Compound, Symmetry, System, Functional, Remark, Result
Na₃N, Pm3̄m, "neutral vacant sodium site, 32-site supercell", r2SCAN+D3(BJ), -, electronic density of states near the Fermi level (within about 0.4 eV) 0.777 states/eV per atom
SrFeO₂Cl (010) surface, C2/m, 7.8 Å thick film, r2SCAN, not the ground state, electron affinity 3.50 eV
ordered Cd₀.₅Hg₀.₅Te, Pm, "gallium atom occupying a mercury lattice site (site 1 of 3), sublattice concentration 1/6", BEEF-vdW, -, substitutional energy -0.22 eV
ordered PbSnSe₀.₅Te₁.₅, R3m, "antimony atom occupying a tellurium lattice site (next to 6 Sn), dopant: Sb, 16.7%", r2SCAN, -, unit cell dimension a 4.464 Å; c 44.12 Å; mean dopant–neighbour distance over the 6 closest atoms 3.062 Å; change in cell volume per atom -2.018 %
FeAs₄, C2/m, -, r2SCAN, -, smallest interatomic separation 2.318 Å
VRh₃, P6₃/mmc, -, PBEsol, -, calculated energy gap 0.00 eV
AgAs₂ (001) surface, P2₁/c, 15.4 Å thick film, HSE06, -, calculated energy gap 0.48 eV
ZrWMo₂S₈, P3m1, -, HISS, -, electronic density of states near the Fermi level (within about 0.4 eV) 0.086 states/eV per atom
Ti₂N, P3̄m1, -, HSE06, -, electronic density of states near the Fermi level (within about 0.4 eV) 0.594 states/eV per atom
WCo2Al, P4/mmm, "Ti substituting for W, 1 in 8", r2SCAN+SOC, -, electronic density of states near the Fermi level (within about 0.4 eV) 0.490 states/eV per atom
B2NP, P-4m2, "neutral P-on-N antisite, 64-atom cell, from the pure elements", PBEsol, -, energy of formation 1.44 eV
AgCu₅Zn₄ (110) surface, P4/mmm, 8.3 Å thick film, HSE06, "doubtful: the cells may differ in a second way, such as a distortion that only some of them made, so their differences needn't come from the stated change", electronic density of states near the Fermi level (within about 0.2 eV) 0.275 states/eV per atom
CaCo₂Sn₂ (100) surface, I4/mmm, 8.3 Å thick film, vdW-DF-cx+SOC, doubtful: it includes the strain energy of another functional's geometry, specific surface energy 1.23 J m⁻²
In₂NP, Pmm2, -, HISS+SOC, -, calculated occupied-unoccupied gap 0.189 eV
NbGe, -, "(001)-oriented film, approximately 10 Å thick, with Ti on the outermost Nb sites", PBEsol, -, mean nearest-neighbour distance 2.625 Å; z_max − z_min of the atomic positions 8.328 Å; distance from a substituted site to the nearest host atom in the film 2.588 Å
Ti₁₂PtIn₃, P4/mmm, -, r2SCAN+SOC, -, electronic density of states near the Fermi level (within about 0.4 eV) 1.281 states/eV per atom
Sr₃Pd₈Au, C2/m, "neutral vacant palladium site (6-fold site), 36-site supercell", r2SCAN, -, mean outward relaxation of the nearest neighbours around the defect -0.049 Å; largest displacement magnitude among host-lattice atoms 0.203 Å
gray antimony (Sb), -, "substitutional nickel, sublattice concentration 1/32", PBEsol, -, substitutional energy 0.88 eV
ordered MoS₁.₅Te₀.₅, P2/m, "isolated sheet, number of layers: 3", r2SCAN+D3(BJ)+SOC, -, calculated energy gap 0.80 eV
FeCo5Ga4, P4/mmm, "(110) surface, 8.0 Å film", PBEsol, -, net magnetic moment μ 0.51 μB per atom
Ti₄MoNi, P4/mmm, "neutral vacant molybdenum site, 24-site supercell", PBEsol, -, electronic density of states near the Fermi level (within about 0.4 eV) 1.261 states/eV per atom
CaRh2Ge2, I4/mmm, "Zr substituting for Ca, 1 in 5", r2SCAN+SOC, doubtful: it includes the strain energy of another functional's geometry, substitutional energy 1.04 eV
LaPdTl, P31m, "lead atom occupying a thallium lattice site, sublattice concentration 1/9", PBEsol, -, electronic density of states near the Fermi level (within about 0.4 eV) 0.624 states/eV per atom
MgPb₃S₃Se, Cm, -, HSE06, -, smallest interatomic separation 2.663 Å